First-principles data

compound	symmetry	theory	result	experimental value
CoBe4	I4/m, #87	r2SCAN meta-GGA	crystal density 3.88 g/cc; decomposition energy (negative if stable) 27 meV atom⁻¹; atomization energy per atom 4.14 eV atom⁻¹; DOS at E_F 0.23 per eV per atom	-
NaBa3O	P6_3/mmc, #194	r2SCAN meta-GGA	crystal density 3.58 g/cc; decomposition energy (negative if stable) 92 meV atom⁻¹; atomization energy per atom 3.06 eV atom⁻¹	-
HoAgGa	C2/m	r2SCAN meta-GGA	crystal density 9.21 g/cc; decomposition energy (negative if stable) 32 meV atom⁻¹; DOS at E_F 0.42 per eV per atom	-
HfCoBi	Pmma, #51	r²SCAN+rVV10	crystal density 11.29 g/cc; atomization energy per atom 4.98 eV atom⁻¹; DOS at E_F 0.48 per eV per atom	-
La2SbS5	Pbam, #55	r2SCAN meta-GGA	crystal density 5.05 g/cc; decomposition energy (negative if stable) 10 meV atom⁻¹; atomization energy per atom 4.81 eV atom⁻¹; DOS at E_F 0.19 per eV per atom	-
Na3Pt4Ge4	I-43m, #217	r2SCAN meta-GGA	crystal density 8.50 g/cc; decomposition energy (negative if stable) -22 meV atom⁻¹; atomization energy per atom 4.31 eV atom⁻¹; DOS at E_F 0.26 per eV per atom	-
AgBiTe2	R-3m, #166	rev-vdW-DF2	crystal density 8.11 g/cc; decomposition energy (negative if stable) 11 meV atom⁻¹; DOS at E_F 0.14 per eV per atom	AgBiTe2 (phase not stated): density 8.14 g/cm³ (X-ray density)
BeSiP2	I-42d, #122	r2SCAN meta-GGA	crystal density 2.47 g/cc; decomposition energy (negative if stable) -156 meV atom⁻¹	-
PdCd2Ga	F-43m, #216	r2SCAN meta-GGA	crystal density 9.38 g/cc; decomposition energy (negative if stable) 191 meV atom⁻¹; atomization energy per atom 2.41 eV atom⁻¹; DOS at E_F 0.23 per eV per atom	-
In3GaTi2O10	P2_1, #4	r²SCAN+U	crystal density 6.14 g/cc; decomposition energy (negative if stable) 11 meV atom⁻¹	-
Lu3PtAl3Ge2	P-62m, #189	r2SCAN meta-GGA	crystal density 9.35 g/cc; decomposition energy (negative if stable) -31 meV atom⁻¹; atomization energy per atom 5.08 eV atom⁻¹; DOS at E_F 0.38 per eV per atom	-
CuBe2GaSe4	I-42m, #121	r²SCAN+rVV10	crystal density 5.05 g/cc; decomposition energy (negative if stable) 25 meV atom⁻¹; atomization energy per atom 3.94 eV atom⁻¹	-
Cs2Ag2HfS4	P4_2/mcm, #132	r²SCAN+rVV10	crystal density 5.13 g/cc; decomposition energy (negative if stable) -3 meV atom⁻¹; atomization energy per atom 4.22 eV atom⁻¹	-
TbAlSi2	P-3m1, #164	r2SCAN meta-GGA	crystal density 5.11 g/cc; decomposition energy (negative if stable) 16 meV atom⁻¹; DOS at E_F 0.25 per eV per atom	-
In3GaO6	R3	r2SCAN meta-GGA	crystal density 7.13 g/cc; decomposition energy (negative if stable) 43 meV atom⁻¹; atomization energy per atom 4.58 eV atom⁻¹	-
Ag5Zn4In	P4/mmm	r2SCAN meta-GGA	crystal density 9.26 g/cc; decomposition energy (negative if stable) 31 meV atom⁻¹; atomization energy per atom 2.29 eV atom⁻¹; DOS at E_F 0.23 per eV per atom	-
Hf4CoN2	Cmcm, #63	r2SCAN meta-GGA	crystal density 13.20 g/cc; decomposition energy (negative if stable) -3 meV atom⁻¹; atomization energy per atom 6.95 eV atom⁻¹; DOS at E_F 0.36 per eV per atom	-
AgFeMo2O8	P2/c, #13	r²SCAN+U	crystal density 5.64 g/cc; decomposition energy (negative if stable) -7 meV atom⁻¹	-
BaSe2S	P2_1, #4	r2SCAN meta-GGA	crystal density 4.93 g/cc; decomposition energy (negative if stable) 1 meV atom⁻¹; atomization energy per atom 3.77 eV atom⁻¹	-
Sc3Cu4Ge4	Immm, #71	r2SCAN meta-GGA	crystal density 6.52 g/cc; decomposition energy (negative if stable) -38 meV atom⁻¹; atomization energy per atom 4.54 eV atom⁻¹; DOS at E_F 0.20 per eV per atom	-
AuPb3	I-42m	r²SCAN+rVV10	crystal density 12.66 g/cc; decomposition energy (negative if stable) -2 meV atom⁻¹; atomization energy per atom 3.34 eV atom⁻¹; DOS at E_F 0.44 per eV per atom	density 12.8 g/cm³ (tetragonal)
K6Si10O23	Amm2, #38	r2SCAN meta-GGA	crystal density 2.50 g/cc; decomposition energy (negative if stable) 17 meV atom⁻¹; atomization energy per atom 5.82 eV atom⁻¹	-
Pd3P	Pnma	r2SCAN meta-GGA	crystal density 9.92 g/cc; decomposition energy (negative if stable) -52 meV atom⁻¹; atomization energy per atom 4.43 eV atom⁻¹; DOS at E_F 0.32 per eV per atom	density 10.275 g/cm³ (x-ray)
Na4Mn3Sb2O10	P-1, #2	r²SCAN+U	crystal density 4.80 g/cc; decomposition energy (negative if stable) 43 meV atom⁻¹	-
CdGa2Se3	C2/m, #12	r2SCAN meta-GGA	crystal density 5.08 g/cc; atomization energy per atom 3.04 eV atom⁻¹	-
brownmillerite Sr2In2O5	Ima2	r2SCAN meta-GGA	crystal density 5.73 g/cc; decomposition energy (negative if stable) 46 meV atom⁻¹; atomization energy per atom 4.85 eV atom⁻¹	-
Ta4Ni2N	Fd-3m	r2SCAN meta-GGA	crystal density 14.79 g/cc; decomposition energy (negative if stable) -72 meV atom⁻¹; atomization energy per atom 7.24 eV atom⁻¹; DOS at E_F 0.62 per eV per atom	-
PrCu4Al	Cmmm, #65	r2SCAN meta-GGA	crystal density 7.36 g/cc; decomposition energy (negative if stable) -6 meV atom⁻¹; DOS at E_F 0.48 per eV per atom	-
ZnSnF4	P-1, #2	r²SCAN+rVV10	crystal density 5.47 g/cc; decomposition energy (negative if stable) 13 meV atom⁻¹; atomization energy per atom 3.97 eV atom⁻¹	-
MgCdZn2S4	I-42m	r²SCAN+rVV10	crystal density 3.83 g/cc; decomposition energy (negative if stable) 32 meV atom⁻¹; atomization energy per atom 3.43 eV atom⁻¹	-
Bi2CuSe3Cl	P2_1/m, #11	r²SCAN+rVV10	crystal density 7.11 g/cc; decomposition energy (negative if stable) 20 meV atom⁻¹; atomization energy per atom 3.18 eV atom⁻¹	-
Cu2CdIn2Se5	Cm, #8	r2SCAN meta-GGA	crystal density 5.65 g/cc; decomposition energy (negative if stable) 12 meV atom⁻¹; atomization energy per atom 3.22 eV atom⁻¹	-